{"compound": "amorphous In-Zn oxide (In:Zn = 5:1)", "system": "In atom (bonded to 5 O; to 6 O without the defect; 3.04 Å from the defect) at interstitial H (charge +1; as a hydroxyl; nearest metals Zn at 2.4 Å, In at 2.6 Å, In at 2.7 Å, In at 2.8 Å and Zn at 2.8 Å)", "method": "LAK on r2SCAN geometries", "remark": "such values missed their lab check, which had only other elements; a learned potential made the glass", "¹¹⁵In nuclear quadrupole coupling constant (C_Q) [MHz]": 247}
{"compound": "amorphous indium gallium oxide with an atomic In:Ga ratio of 1:2", "system": "In atom (bonded to 5 O; 3.84 Å from the defect) at an O vacancy (charge +2; the missing O was bonded to 1 In and 2 Ga; nearest metals Ga at 2.1 Å, Ga at 2.2 Å, In at 2.9 Å, In at 3.3 Å and Ga at 3.4 Å)", "method": "HSE06 on r2SCAN geometries", "remark": "such values missed their lab check, which had only other elements; a learned potential made the glass", "¹¹⁵In nuclear quadrupole coupling constant (C_Q) [MHz]": 272}
{"compound": "non-crystalline In–Ga–Zn oxide with [In]:[Ga]:[Zn] = 3:1:1", "system": "In atom (bonded to 5 O; 3.65 Å from the defect) at interstitial H (charge -1; as a hydroxyl; nearest metals In at 2.7 Å, In at 2.7 Å, In at 2.7 Å, In at 2.8 Å and Ga at 3.1 Å)", "method": "r²SCAN", "remark": "such values missed their lab check, which had only other elements; a learned potential made the glass; metals trap two of the electrons, and in HSE06 such forms are almost never as stable as charge +1; includes a lasting rearrangement of the glass", "¹¹⁵In nuclear quadrupole coupling constant (C_Q) [MHz]": 117, "electric field gradient asymmetry parameter": 0.67}
{"compound": "amorphous indium gallium oxide with an atomic In:Ga ratio of 2:1", "system": "In atom (bonded to 5 O at 2.08 to 2.27 Å), defect-free quenched configuration #3", "method": "r²SCAN", "remark": "such values missed their lab check, which had only other elements; a learned potential made the glass", "¹¹⁵In nuclear quadrupole coupling constant (C_Q) [MHz]": 337, "electric field gradient asymmetry parameter": 0.11}